Calculated properties

Task: estimate the PBEsol result for NiPd2Si6 in I4/mmm, #139 (keeping the Co2NiSi6 lattice).
Answer: N(E) within ~0.2 eV of EF 0.271 states/eV per atom

Q: What does PBEsol give for VTaH in Cm, #8 (-1% isotropic strain within the (001) plane)?
A: The N(E) within ~0.2 eV of EF is 0.615 states/eV per atom, the average Fermi velocity is 4.450 10⁵ m/s, the energy relative to the unstrained structure is 1.500 meV atom⁻¹ and the average in-plane stress (tensile positive) is -2.337 GPa.

Task: estimate the SCAN result for a freestanding sheet of HfSSe (-0.8% uniaxial strain along the shortest lattice vector).
Answer: CBM depth below vacuum 5.05 eV

Q: What does PBE give for TiZrBa2O6 in P4mm, #99?
A: The formation energy from the elements is -3.20 eV per atom.

Q: What does MACE-MPA-0 (machine-learned potential) give for SnTiSr2O6 in I4/m, #87 (+1.6% [100] uniaxial strain) (remark: without LO-TO splitting)?
A: The ω_max(Γ) is 737 cm⁻¹.

Q: What does PBEsol give for rutile PdO2?
A: The volume is 10.7 A^3/atom.

Task: estimate the PBE result for TiScLa2O6 in P4/mmm, #123.
Answer: lattice parameter along the a axis 5.679 Å, lattice parameter c 4.021 Å, density ρ 5.975 g cm⁻³, avg. NN distance rNN 2.151 Å, minimum first-shell distance around O 1.960 Å and distance from oxygen to the furthest atom in its first coordination sphere 2.056 Å

Task: estimate the PBE result for Mn3As2P10 in P21/c.
Answer: formation energy from the elements -0.25 eV per atom

Q: What does PBE give for InSc3N4 in R-3m, #166 (+3.6% [1-100] uniaxial strain)?
A: The hole effective mass mh* harmonically averaged over directions is 0.404 m₀, the energy relative to the unstrained structure is 14.60 meV atom⁻¹ and the tension-positive uniaxial stress is 10.76 GPa.

Q: What does PBE give for AlInCu2O4 in C2/m, #12 (uniaxial strain ∥ [100]: +1%, transverse dimensions constant)?
A: The energy relative to the unstrained structure is 1.410 meV atom⁻¹ and the tension-positive uniaxial stress is 3.618 GPa.

Q: What does optB88-vdW give for Zn3SSe2 in I-4m2, #119?
A: The volume is 22.8 A^3/atom.

Task: estimate the PBE result for Sn3CuAu2 in C2/m, #12 (+2% [010] uniaxial strain).
Answer: volume 22.4 A^3/atom